Simulation summary

tetragonal SrNbO3 by r²SCAN => absorption cross section per particle volume (C_abs/V) for a small sphere immersed in water, 400 to 700 nm 12 μm²/μm³, absorption cross section per particle volume (C_abs/V) for a small sphere immersed in water, 700 to 1350 nm 50 μm²/μm³
B2 NdCd by r²SCAN => absorption cross section per particle volume (C_abs/V) for a small sphere immersed in water, 400 to 700 nm 19 μm²/μm³, absorption cross section per particle volume (C_abs/V) for a small sphere immersed in water, 700 to 1350 nm 5.9 μm²/μm³
As1 Sb3 Te3 in No. 166 by r2SCAN+rVV10 => absorption cross section per particle volume (C_abs/V) for a small sphere immersed in water, 400 to 700 nm 7.1 μm²/μm³, absorption cross section per particle volume (C_abs/V) for a small sphere immersed in water, 700 to 1350 nm 1.8 μm²/μm³
Fe1 Ni2 O4 in No. 227 by r2SCAN+U => absorption cross section per particle volume (C_abs/V) for a small sphere immersed in water, 400 to 700 nm 10 μm²/μm³, absorption cross section per particle volume (C_abs/V) for a small sphere immersed in water, 700 to 1350 nm 15 μm²/μm³
Sr6Pd2Zn in P-31m by r²SCAN => absorption cross section per particle volume (C_abs/V) for a small sphere immersed in water, 400 to 700 nm 55 μm²/μm³, absorption cross section per particle volume (C_abs/V) for a small sphere immersed in water, 700 to 1350 nm 7.1 μm²/μm³
Ga1 Sn1 Zn1 in No. 107 by r²SCAN => absorption cross section per particle volume (C_abs/V) for a small sphere immersed in water, 400 to 700 nm 2.7 μm²/μm³, absorption cross section per particle volume (C_abs/V) for a small sphere immersed in water, 700 to 1350 nm 0.81 μm²/μm³
Ba1 Ga1 Ni1 in No. 198 by r²SCAN => absorption cross section per particle volume (C_abs/V) for a small sphere immersed in water, 400 to 700 nm 21 μm²/μm³, absorption cross section per particle volume (C_abs/V) for a small sphere immersed in water, 700 to 1350 nm 5.5 μm²/μm³
Ge4 Ir3 Sr2 Zn1 in No. 115 by r²SCAN => absorption cross section per particle volume (C_abs/V) for a small sphere immersed in water, 400 to 700 nm 26 μm²/μm³, absorption cross section per particle volume (C_abs/V) for a small sphere immersed in water, 700 to 1350 nm 4.8 μm²/μm³
TiMoGa in I4/mmm by r²SCAN => absorption cross section per particle volume (C_abs/V) for a small sphere immersed in water, 400 to 700 nm 13 μm²/μm³, absorption cross section per particle volume (C_abs/V) for a small sphere immersed in water, 700 to 1350 nm 4.1 μm²/μm³
Al4 Au1 Pd3 in No. 146 by r²SCAN => absorption cross section per particle volume (C_abs/V) for a small sphere immersed in water, 400 to 700 nm 13 μm²/μm³, absorption cross section per particle volume (C_abs/V) for a small sphere immersed in water, 700 to 1350 nm 5.1 μm²/μm³
Nb5 O1 Pt3 in No. 193 by r²SCAN => absorption cross section per particle volume (C_abs/V) for a small sphere immersed in water, 400 to 700 nm 11 μm²/μm³, absorption cross section per particle volume (C_abs/V) for a small sphere immersed in water, 700 to 1350 nm 4.2 μm²/μm³
Nb15 Ru1 in No. 221 by r²SCAN => absorption cross section per particle volume (C_abs/V) for a small sphere immersed in water, 400 to 700 nm 12 μm²/μm³, absorption cross section per particle volume (C_abs/V) for a small sphere immersed in water, 700 to 1350 nm 4.1 μm²/μm³